gas-phase reaction SiBr3NH2 + NH3 → SiBr2(NH2)2 + HBr by transition-state theory with Eckart tunneling on PBE0-D3(BJ)//ωB97X-D3(BJ) (remark: the same calculation in ωB97M-V missed its lab check on rates) → log₁₀ of the rate coefficient in cm³ molecule⁻¹ s⁻¹ at 100 °C in the high-pressure limit -16.1, log₁₀ of the rate coefficient in cm³ molecule⁻¹ s⁻¹ at 200 °C in the high-pressure limit -15.8, log₁₀ of the rate coefficient in cm³ molecule⁻¹ s⁻¹ at 300 °C in the high-pressure limit -15.5, log₁₀ of the rate coefficient in cm³ molecule⁻¹ s⁻¹ at 400 °C in the high-pressure limit -15.3
cubic Cu (Fm-3m), (111) cleavage through a layer of substitutional Ag on Cu sites, 1 Ag per 9 primitive in-plane unit cells (planar density 2.01 × 10¹⁴ cm⁻²), electrically neutral cell, fracture plane between layers initially 2.06 Å apart by RPBE on rescaled r²SCAN geometries (remark: not checked against measurements) → change in work of separation per Ag solute atom vs. the undoped crystal, without surface relaxation -0.37 eV, ideal cleavage strength (rigid separation, estimated at the opening where the r2SCAN stress peaks) 16.6 GPa, estimated change in peak cohesive stress (σ_max − σ_max,pure)/σ_max,pure at the r2SCAN peak-traction opening -4.5 %
cubic Zr3Al (Pm-3m), carbon–vacancy defect pair (C(i)–Va(Zr)) by LAK + defect scattering theory (remark: not checked against measurements; probably only metastable against splitting into two defects) → residual resistivity per atomic percent in the dilute limit 52.8 μΩ cm per at.%
hydroxylated β-Ga2O3(010), with 5.8 terminal OH and 5.8 bridging OH per nm², reaction O-H* + MgCp2 → O-Mg(C5H5)* + CpH (first ligand exchange), 1.37 nm² cell by RPBE//r²SCAN+rVV10 (remark: r2SCAN+rVV10 missed its lab check on barriers; a higher saddle may lie on the way; the path ends above the lowest product, and the step's own rise may be far lower) → overall activation energy, largest rise from any state to a later one, with desorption included 0.61 eV
trigonal Cu2Al3 (P-3m1), suspended (11-20)-oriented film, 1.23 nm in thickness,, 6-layer slab by RPBE on rescaled r²SCAN geometries → Fermi-level DOS per atom 0.308 states/(eV atom)
a single Os adatom at an A step (with a square microfacet) of Os(0001) by transition-state theory on RPBE with r²SCAN+rVV10's prefactor (remark: the same calculation in r2SCAN+rVV10 missed its lab check on barriers) → jump rate per path over the step edge to the lower terrace at 25 °C 6.3e-05 s⁻¹, jump rate per path over the step edge to the lower terrace at 100 °C 0.15 s⁻¹, jump rate per path over the step edge to the lower terrace at 250 °C 1100 s⁻¹, jump rate per path over the step edge to the lower terrace at 400 °C 160000 s⁻¹
gaseous PtMe3(OH), name: hydroxotrimethylplatinum by binary-encounter-Bethe (BEB) theory on G0W0 levels//ωB97X-D3(BJ) (remark: not checked against measurements) → electron-impact total ionization cross section (TICS) at 70 eV 19.3 Å², electron-impact total ionization cross section (TICS) at 100 eV 18.9 Å², electron-impact total ionization cross section (TICS) at 200 eV 15.2 Å², electron-impact total ionization cross section (TICS) at 500 eV 8.99 Å², electron-impact total ionization cross section (TICS) at 1000 eV 5.47 Å²
SiHCl3 adsorbed on the Ru/Si-terminated (110) facet of RuSi with CsCl-type structure at an Si precoverage of 14.4 per nm², slab cell with a surface area of 0.97 nm² by RPBE//rev-vdW-DF2 (remark: the same calculation in rev-vdW-DF2 missed its lab check on clean surfaces) → adsorption energy, with more negative values meaning stronger binding 0.22 eV
monoclinic P21/c phase of HfO2 with 3.12 cat.% Mg, a compensating O-vacancy site fraction of 1.56% and an uncompensated one of 1.56%, cell and ions relaxed to zero stress, single Hf31MgO62 SQS cell by DFT-PBEsol (remark: not checked against measurements) → direction-averaged clamped-strain static permittivity 18.0, average ion-clamped dielectric constant ε∞ 5.05, minimum principal static dielectric constant (clamped, constant strain) 15.0, intermediate principal static dielectric constant (strain-clamped) 18.7, maximum principal value of the clamped static dielectric tensor (constant strain) 20.4
tetragonal ZrO2 (P42/nmc), tetragonal phase, tensile loading in the [110] direction, all other stress components relaxed by DFT-r2SCAN (remark: past the first instability in r2SCAN) → lateral strain ε_lat parallel to [001] at 50% axial extension 15.5 %, lateral strain ε_lat parallel to [001] at 52.5% axial extension 15.9 %, lateral strain ε_lat parallel to [001] at 55% axial extension 14.7 %
SnO2 (rutile, P4₂/mnm, clean (110) surface), ligand transfer O* + MoF6 → O-MoF5* + F*, which hands F to a top Sn atom (originally bonded to 5 O), 1.29 nm² slab cell by r²SCAN+rVV10 (remark: sensitive to the slab's thickness; the saddle may be that of another motion) → difference in zero-point energy between the transition state and the adsorbed state (TS minus adsorbed) -0.02 eV, zero-point contribution to the energy of the transition state above the separated reactants 0.05 eV
In-Ga-Zn oxide (amorphous, 1:3:2 metal atomic ratio), O atom (neighbours Ga at 1.94 Å (which has 4 O), Zn at 1.98 Å (4 O), Ga at 1.99 Å (6 O); 2.19 Å from the defect) at an O vacancy (charge 0; the missing O was bonded to 3 Ga; nearest metals Ga at 1.6 Å, Ga at 2.5 Å, Zn at 2.6 Å, Ga at 2.6 Å and Ga at 3.3 Å) by DFT-r2SCAN (remark: not checked against measurements; a learned potential made the glass; with the core hole its sign may differ) → O 1s binding energy shift in the initial-state approximation, relative to the O mean in the pristine film 0.18 eV, initial-state ΔBE(O 1s) vs. the same atom without the defect 0.73 eV
ordered Hf0.5Zr0.5O2 (Pc), carbon–lanthanum defect pair (C(O)–La(Zr)), polar orthorhombic phase, Hf and Zr in alternate (001) planes, charge 0, spin 1/2, on the O site with 1 Hf and 2 Zr at a mean 2.11 Å, about C1 symmetry, nucleus: O with 2 Zr at 2.00 to 2.20 Å and 1 Hf at 2.10 Å, 2.85 Å from the atom with the most spin by DFT-HSE06 → principal component of A(¹⁷O) with the smallest absolute value -6.11 MHz, principal component of A(¹⁷O) with the second-largest magnitude -6.33 MHz, ¹⁷O HFC principal value Aii (greatest in magnitude) -16.2 MHz, core contribution to the ¹⁷O Fermi contact term 2.45 MHz
the reaction CH3OH* → CH2OH* + H* on Ru(0001) precovered with 1.3 (Cp) per nm², 1.59 nm² cell by r²SCAN+rVV10//rev-vdW-DF2 (remark: the same calculation in rev-vdW-DF2 missed its lab check on clean surfaces' barriers) → energy barrier for the surface reaction from the adsorbed initial state 0.68 eV, reverse Ea relative to isolated adsorbed products 1.03 eV
rhombohedral LaAlO3 (R-3c), nitrogen–hydrogen defect pair (N(O)–H(i)), energetically preferred configuration in each charge state by DFT-HSE06 (remark: rough, as the host's stress is far from linear; the pair may not be bound; not checked against measurements) → lowest diagonal component of the elastic dipole tensor in its principal axes, for charge state -2 and a Fermi level at the valence band edge (positive if it swells the crystal) 2.2 eV, elastic dipole tensor, middle principal component, q = -2, EF at VBM, positive if the defect expands the lattice 14.5 eV, largest elastic dipole eigenvalue at charge -2, Fermi energy at the valence-band maximum (positive if the lattice expands) 20.5 eV
zinc-blende GaP (F-43m), germanium-for-phosphorus substitution (Ge(P)), charge 0, spin 1/2, about C1 symmetry, nucleus: P with 4 Ga at 2.35 to 2.37 Å, 3.83 Å from the atom with the most spin by DFT-HSE06 (remark: sensitive to the k-mesh) → atomic spin population (Voronoi partitioning) 0.029 electrons, net s-electron spin within the atom's projector augmented-wave sphere 0.001 electrons, site-projected net spin of p character (PAW sphere) 0.018 electrons
amorphous-phase InGaZnO4, nearest metal to an H on metal at an O vacancy holding one H (charge -1; with two electrons trapped on metals) by LAK ΔSCF on r²SCAN geometries (remark: not checked against measurements; a learned potential made the glass; most sites may ionize in a larger cell; some sites aren't minima in HSE06; some sites include a lasting rearrangement of the glass; most sites are probably less stable than at charge +1) → dispersion (1 s.d.) of gallium 2p core-level shifts among the 24 such sites occupied by gallium 0.22 eV
orthorhombic TiSi2 (Cmcm), aluminum interstitial defect (Al(i)) by optB86b-vdW on r²SCAN geometries (remark: not checked against measurements; it pushes an atom of Si off its site) → E_sol(Al) vs. bulk Al 4.12 eV
tetragonal SiO2 (P41212), low-cristobalite structure, pulled along [001], all other stress components zero by DFT-r2SCAN (remark: past the first instability in r2SCAN) → true tensile stress at 16.2% strain 8.94 GPa, true tensile stress at 17.5% strain 10.4 GPa, true tensile stress at 20% strain 13.5 GPa, true tensile stress at 22.5% strain 16.8 GPa, true tensile stress at 25% strain 20.5 GPa, true tensile stress at 27.5% strain 24.2 GPa
a single Nb adatom at a close-packed step of fcc Co(100) by transition-state theory on RPBE (remark: the same calculation in r2SCAN+rVV10 missed its lab check on barriers; the adatom is metastable, as it's lower once it enters or rearranges the surface) → terrace diffusion hop rate per path at 25 °C 310 s⁻¹, terrace diffusion hop rate per path at 100 °C 28000 s⁻¹, terrace diffusion hop rate per path at 250 °C 4.8e+06 s⁻¹, terrace diffusion hop rate per path at 400 °C 8.4e+07 s⁻¹
ferroelectric orthorhombic HfO2, lanthanum–zirconium defect pair (La(Hf)–Zr(Hf)), charge 0, spin 1/2, about C1 symmetry, nucleus: O with 1 O at 2.08 Å and 4 Hf at 2.19 to 2.32 Å, 2.08 Å from the atom with the most spin by PBEsol on HSE06 geometries (remark: a lower, rearranged state exists; the electron may be partly the host's own) → isotropic ¹⁷O hyperfine constant A_iso -46.6 MHz, electron–nuclear dipolar coupling constant T for ¹⁷O (A∥ = A_iso + 2T) -55.0 MHz, nuclear quadrupole coupling constant of ¹⁷O -5.07 MHz, atomic spin population (Voronoi partitioning) 0.346 electrons
the reaction CH3CH2I* → CH2CH2I* + H* on Ir(111) precovered with 1.9 (EtCp) per nm², 1.61 nm² cell by rev-vdW-DF2 (remark: this method missed its lab check on clean surfaces' barriers; any barrier to entering the layer is left out; further bonds break past the saddle) → transition-state energy referenced to the vapor-phase reactant -0.63 eV
β-Si3N4(0001) with 6.0 OH and 6.0 NH per nm², loss peak (mostly the N-H stretch of hydrogen-bonded NH bonded to two Si) in the infrared difference spectrum (after less before, reacting groups only, field normal to the surface, 20 cm-1 line width) of the step O-H* + SiMe3(NMe2) → O-SiMe3* + HNMe2, 1.5 nm² cell by r²SCAN+rVV10 (remark: such values missed their lab check in r2SCAN+rVV10; the product may have lower forms) → harmonic frequency ω 3406 cm⁻¹
Si(110) surface with each topmost Si atom bonded to one F atom, etch step (*Si)(*SiF)2SiF + NH3(g) → (*Si)(*SiF)2Si(NH2) + HF(g) (NH3 replacing F), A_cell = 1.25 nm² by r²SCAN+rVV10 → zero-point energy term ΔZPE in the reaction barrier from the adsorbed state -0.01 eV, zero-point energy difference, transition state minus isolated reactants 0.12 eV, ZPE correction to the reactant adsorption energy 0.13 eV, ΔZPE of reaction (isolated reactants to isolated products) -0.04 eV
the reaction Si3H8* → SiH3SiH2SiH2* + H* on Si-terminated tetragonal WSi2(112) precovered with 9.6 Si per nm², 1.24 nm² cell by optB88-vdW//rev-vdW-DF2 (remark: the same calculation in rev-vdW-DF2 missed its lab check on clean surfaces' barriers) → energy barrier for the surface reaction from the adsorbed initial state 0.46 eV, transition-state energy referenced to the vapor-phase reactant -0.41 eV, ETS(covered) − ETS(clean), both relative to the gas phase -0.13 eV
In-Ga-Zn oxide (amorphous, 1:2:1 metal atomic ratio), Zn atom (bonded to 4 O; 3.23 Å from the defect) at interstitial H (charge +1; as a hydroxyl; nearest metals In at 2.6 Å, Zn at 2.7 Å, In at 2.8 Å, Zn at 2.9 Å and In at 3.0 Å) by DFT-r2SCAN (remark: not checked against measurements; a learned potential made the glass; without the cell's charged background, about 0.2 eV higher per unit of positive charge; with the core hole its sign may differ) → Zn 1s binding energy shift in the initial-state approximation, relative to the Zn mean in the pristine film 0.12 eV, initial-state ΔBE(Zn 1s) vs. the same atom without the defect -0.09 eV
hexagonal BN (P63mc), WZ, [10-10] tension, other σij = 0 by DFT-PBEsol → true tensile stress at 12.8% strain 71.9 GPa, true tensile stress at 13.1% strain 71.7 GPa, true tensile stress at 13.8% strain 69.6 GPa
the gas-phase ligand exchange SnH2Cl2 + BH3 → SnH3Cl + BH2Cl by transition-state theory with Eckart tunneling on r²SCAN-D4//ωB97X-D3(BJ) (remark: not checked against measurements; overstated, as the saddle lies below the reactants) → log₁₀ of the rate coefficient in cm³ molecule⁻¹ s⁻¹ at 100 °C in the high-pressure limit -11.9, log₁₀ of the rate coefficient in cm³ molecule⁻¹ s⁻¹ at 200 °C in the high-pressure limit -12.2, log₁₀ of the rate coefficient in cm³ molecule⁻¹ s⁻¹ at 300 °C in the high-pressure limit -12.3, log₁₀ of the rate coefficient in cm³ molecule⁻¹ s⁻¹ at 400 °C in the high-pressure limit -12.4
Al(CH3)ClI* → AlClI* + CH3* on the Al/Cu-terminated θ-CuAl2(101) surface by harmonic transition-state theory on RPBE//rev-vdW-DF2 → log10 k_fwd (s⁻¹) at 200 °C 6.1, log10 k_fwd (s⁻¹) at 300 °C 7.1, log10 k_fwd (s⁻¹) at 400 °C 7.9, log10 of the site-normalized backward rate constant in s⁻¹ at unit coverages, 300 °C 8.2, log10 of the reactive sticking probability at 300 °C -4.7
cubic Al3Sc (Pm-3m), L1₂, sheared along [-1-12] on (111), normal and other shear stresses relaxed by DFT-PBEsol (remark: past the first instability in r2SCAN) → Cauchy shear stress τ under 21% shear deformation 10.5 GPa, Cauchy shear stress τ under 24.5% shear deformation 11.2 GPa, Cauchy shear stress τ under 28% shear deformation 11.7 GPa, Cauchy shear stress τ under 31.5% shear deformation 11.9 GPa, Cauchy shear stress τ under 35% shear deformation 11.6 GPa
atomic C adsorbed on Al-terminated γ-TiAl(110) precovered with 17.5 Al per nm², 1.37 nm² cell by r²SCAN+rVV10//rev-vdW-DF2 (remark: the same calculation in rev-vdW-DF2 missed its lab check on clean surfaces; the slab's lower magnetic state isn't used) → formation energy with CH4(g) and H2(g) as reference states 2.48 eV, change in adsorption energy relative to the clean surface (positive = weaker binding) 1.14 eV
zinc-blende ZnS, germanium-for-zinc substitution (Ge(Zn)), total magnetic moment 1 μB for q = +1 and 0 μB for q = 0 by DFT-r2SCAN (remark: this method missed its lab check) → (0/+) defect level above the top of the valence band 1.21 eV, (0/+) defect level below the bottom of the conduction band 1.50 eV